DFT results

compound & space group & case & functional & remark & result \\
\hline
amorphous SiO2 with 4.1 OH per nm² & - & etch step (*O)2SiF(OH) + HF(g) + HF(g) → (*O)SiF2(OH) + *OH + HF(g) (HF breaking the Si-O back bond, with a second HF as the proton's relay), at a site where one Si atom starts bonded to F at 1.59, O at 1.59, O at 1.61, O at 1.63 Å, 1.45 nm² cell & HSE06-D3(BJ)//r2SCAN+rVV10 & r2SCAN+rVV10 missed its lab check on barriers; a better way to the gas may need less; one patch of a glass that a learned potential made; one site of one small amorphous model; the reference surface relaxed to a lower form; the surface is metastable, as it has a lower form & max_(i<j) (Ej − Ei) along the reaction path, including desorption 0.98 eV \\
the gas-phase reaction TiCp(OEt)3 → TiCp(OEt)2 + OEt & - & - & a collision-limit estimate on r2SCAN-D4//PBE0-D3(BJ) & not checked against measurements & log10 of the upper-bound first-order rate constant (s⁻¹) in the high-pressure limit at 200 °C -18.4; log10 of the upper-bound first-order rate constant (s⁻¹) in the high-pressure limit at 300 °C -11.5; log10 of the upper-bound first-order rate constant (s⁻¹) in the high-pressure limit at 400 °C -6.7 \\
gaseous Ir(NH2)⁺ & - & quartet, cation of: amidoiridium & ωB97X-D3(BJ) & - & Ir–N distance 1.858 Å \\
HZO & #7 & point defect Cu(Hf), overall spin moment 2 μB when the defect charge is -1, 1 μB when it is -2 & HISS & such values missed their lab check & luminescence band width at 0 K for capture of an electron by the defect with charge -1 0.59 eV \\
silicon-doped GaAs (F-43m) with a dopant concentration of 8.1×10²⁰ atoms/cm³ (3.7% of the arsenic replaced) & - & periodic neutral impurities, r2SCAN lattice of the undoped host, spin-orbit coupling neglected & TASK on r2SCAN geometries & the same calculation in HSE06 missed its lab check & rigid-band blue shift of the absorption edge of the undoped host at the same hole density 0.465 eV; hole optical mass from rigid-band filling of the pure host to the same carrier concentration 0.404 m0; bare plasma frequency ωp of the pristine host under rigid-band p-type doping to the same carrier density 1.67 eV \\
initially bare Si0.5Ge0.5(100), with buckled dimers (p(2×2)), after adsorbing 8.2 Br per nm² & - & removal of one surface atom as GeBr(g), 1.23 nm² surface cell & rev-vdW-DF2//r2SCAN+rVV10 & not checked against measurements; a rebuilt layer, which a real surface needn't reach; an upper bound; one random arrangement of the alloy & lowest removal energy found among the sites, with any ligands supplied by the surface 3.17 eV \\
amorphous In-Ga-Zn oxide (In:Ga:Zn = 5:1:6) & - & Zn atom (neighbours O at 1.95, 1.97, 1.97 and 2.06 Å; H at 1.91 Å; nearest metal Zn at 2.89 Å; 1.91 Å from the defect) at interstitial H (charge 0; as H on metal; nearest metals Zn at 1.8 Å, Zn at 1.9 Å, In at 2.1 Å, Zn at 2.1 Å and In at 3.2 Å) & LAK on r2SCAN geometries & a learned potential made the glass; the structure isn't a minimum in HSE06; this form is never the stable one in HSE06 & s-orbital spin population in the atom's PAW sphere -0.005 electrons; p-orbital spin population in the atom's PAW sphere -0.006 electrons; d contribution to the atomic spin moment inside the PAW sphere 0.036 electrons \\
Ru(Me-amd)2 adsorbed on Ru(10-11) & - & Me-amd: N,N'-dimethylacetamidinate & rev-vdW-DF2 & this method missed its lab check & formation energy referenced to solid Ru and gas-phase CH4, NH3 and H2 5.11 eV \\